* Li₄Mn₃O₁₆Sn₅ in Cm: r²SCAN+U asymptotic Curie temperature -56 K
* KLiFe2P2 in P4mm: r²SCAN asymptotic Curie temperature -1300 K